tetragonal In1 Sr4 Zn1 [P4/mmm, No. 123] | SevenNet-0 (machine-learned potential) | formation energy -0.24 eV per atom
SrZrSb2O8 [Cmmm] | TM | formation energy -2.26 eV per atom
tetragonal Ru1 Ta4 [I4/m, No. 87] | r²SCAN+D3(BJ)-ATM | formation energy -0.25 eV per atom
cubic C1 Ga2 Ti6 [Fm-3m, No. 225] | SevenNet-l3i5 (machine-learned potential) | formation energy -0.53 eV per atom
Ag6Cu3Al2In [C2/m] | DFT (PBEsol) | formation energy -0.03 eV per atom
monoclinic C7 Hf4 Nb2 Ta1 [Cm, No. 8] | DFT (r2SCAN) | formation energy -1.01 eV per atom
rhombohedral Bi1 Sc1 Te3 [R3m, No. 160], isolated sheet, 1 ML | DFT (r2SCAN) (remark: doubtful: it includes the strain energy of another functional's geometry) | formation energy -0.38 eV per atom
CsRbPdSe2 [Imm2] | DFT (PBEsol) | formation energy -0.90 eV per atom